DFT results

CuPt-type In0.5Ga0.5As; WC (remark: doubtful: it includes the strain energy of another functional's geometry); ΔE relative to P3m1: -9.84 meV/atom